DFT results

According to r2SCAN, a Zn atom (bonded to 4 O at 1.93 to 2.14 Å) in amorphous Ga-Zn oxide (Ga:Zn = 1:5) (defect-free, quenched sample 5) (remark: such values missed their lab check; a learned potential made the glass) has a quadrupole coupling C_Q of ⁶⁷Zn of 21.7 MHz and a field-gradient asymmetry η of 0.83.

According to HISS, an O vacancy near the interface of amorphous Al2O3 on monolayer MoS2 (6.2 Å into the amorphous Al2O3 from interface 1, total charge 0, reaction: the O vacancy + H2 → 2 H on its cations) (remark: one path at one site in one model; may include a change elsewhere in the stack; not checked against measurements) has an energy of the initial state relative to the neutral site alone and H2 in the gas of 0.79 eV and an energy of the final state relative to the neutral site alone and H2 in the gas of -2.22 eV.

At the r2SCAN on r2SCAN+rVV10 geometries level, the reaction Ge-Se + H2O → Ge-OH + H-Se of one molecule with one Ge-Se bond in amorphous GeSe2 (at one 2.41 Å bond picked for a low transition state, with the attacked Ge bonded to 4 Se, and the leaving Se to 2 Ge at an angle of 108° to the bond) (remark: not checked against measurements; a learned potential made the glass) shows an energy of the molecule beside the bond before it reacts (relative to the free gas and the empty glass) of -0.26 eV.

According to HSE06 on r2SCAN geometries, an In atom (neighbours O at 2.06, 2.07, 2.17, 2.18, 2.32 and 2.42 Å; nearest metal Zn at 2.97 Å; 7.2 Å from the defect) at an O vacancy holding one H (charge 0; as H on metal; the missing O was bonded to 2 Ga and 1 Zn; nearest metals Ga at 1.7 Å, Zn at 2.0 Å, Ga at 2.3 Å, Zn at 3.0 Å and Zn at 3.4 Å) in amorphous InGaZnO4 of low density (5.24 g/cm³) (remark: not checked against measurements; a learned potential made the glass; it may ionize in a larger cell; this method's Ga and In couplings were 30 to 70% too small in two measured radicals; the isotropic part lacks core polarization; this form is never the stable one in HSE06) has an isotropic ¹¹⁵In hyperfine coupling of 67.1 MHz, a principal ¹¹⁵In hyperfine value (smallest in size) of 65.0 MHz, a principal ¹¹⁵In hyperfine value (middle in size) of 65.3 MHz and a principal ¹¹⁵In hyperfine value (largest in size) of 71.0 MHz.

At the PBEsol on rescaled r2SCAN geometries level, a suspended (11-20)-oriented film, 1.49 nm in thickness, of Al3Ir (P6_3/mmc) (number of atomic layers N = 7) (remark: this method missed its lab check on elements' work functions) shows a work function of 4.57 eV.

At the DD-PBE0 on HSE06 geometries level, an aluminum atom occupying a magnesium lattice site complexed with a titanium atom occupying a magnesium lattice site in periclase (MgO) (charge 0, spin 3/2, about C2v symmetry, nucleus: Al with 6 O at 1.91 to 1.99 Å, part of the defect, 3.0 Å from the atom with the most spin) shows a quadrupole coupling eQVzz/h of ²⁷Al of 2.70 MHz and a net spin on the atom (in its Voronoi cell) of 0.011 electrons.

At the HSE06 level, a lithium atom occupying a gallium lattice site complexed with an oxygen atom occupying a nitrogen lattice site in wurtzite GaN (charge +1, spin 1, about C1 symmetry, nucleus: Ga with 4 N at 1.92 to 1.95 Å, 1.95 Å from the atom with the most spin) (remark: the isotropic part lacks core polarization) shows an isotropic ⁶⁹Ga hyperfine coupling a of -52.0 MHz and an axial ⁶⁹Ga hyperfine coupling b (A∥ = a + 2b) of 0.70 MHz.

At the r2SCAN+rVV10 level, the reaction As-As + HF → As-F + H-As of one molecule with one As-As bond in amorphous-phase As2Se3 (at one 2.46 Å bond picked as typical, with the attacked As bonded to 2 Se and 1 As, and the leaving As to 2 Se and 1 As at angles of 88° and 105° to the bond, before the molecule comes) (remark: a learned potential made the glass) shows a Bader charge of the attacked As of 0.35 e and a Bader charge of the leaving As of 0.36 e.